Calculations on an ordered monolayer of the carboxylic acid C12H25NO2 (R-COOH → RCOO* + ½ H2, R = 11-aminoundecyl) on bare Cu(111) (3.64 molecules per nm², 1 per cell) with rev-vdW-DF2 (remark: this kind of calculation missed its lab check; such tilts were far too large) yield an inclination of the molecular tails to the surface normal of 48 degrees.